Calculated properties

Task: estimate the r2SCAN meta-GGA result for RbCaAu2As2 in #194.
Answer: compression modulus 49 GPa

Q: What does r2SCAN meta-GGA give for MoSi63 in #215?
A: The compression modulus is 96 GPa.

Task: estimate the r2SCAN+rVV10 result for BaLa2O4 in #227.
Answer: compression modulus 95 GPa

Q: What does r2SCAN+U+rVV10 give for MgV2F12 in #147?
A: The compression modulus is 22 GPa.

Q: What does r2SCAN meta-GGA give for NbIrSi in #216?
A: The compression modulus is 218 GPa.

Task: estimate the r2SCAN+rVV10 result for ScHfO3F in #14.
Answer: compression modulus 173 GPa

Q: What does r2SCAN meta-GGA give for HoNi4As2 in #136?
A: The compression modulus is 164 GPa.

Task: estimate the r2SCAN+rVV10 result for Na7TlCl8 in #166.
Answer: compression modulus 29 GPa

Q: What does r2SCAN meta-GGA give for NaW3C2N2 in #160?
A: The compression modulus is 247 GPa.

Q: What does r2SCAN+rVV10 give for BiSbS3 in #160?
A: The compression modulus is 36 GPa.

Q: What does r2SCAN+rVV10 give for GaAlS2 in #15?
A: The compression modulus is 23 GPa.

Task: estimate the r2SCAN meta-GGA result for MgAlGeN3 in #9.
Answer: compression modulus 178 GPa